Computed values

| compound | space group | theory | remark | mixing energy relative to TaSn3S5Se3 and TaSn3S5Te3 in the Pm structure [meV atom⁻¹] |
|---|---|---|---|---|
| TaSn3S5Te2Se | Pm, no. 6 | DFT-LDA | doubtful: it includes the strain energy of another functional's geometry | 5.601 |